PBE+U gives hexagonal Ni9EuAs5 (#194) a net magnetic moment of 0.48 μB per atom.
WC+U gives hexagonal Gd2O3 (#164) (-1% biaxial strain in the (0001) plane) a net magnetic moment of 2.80 μB per atom.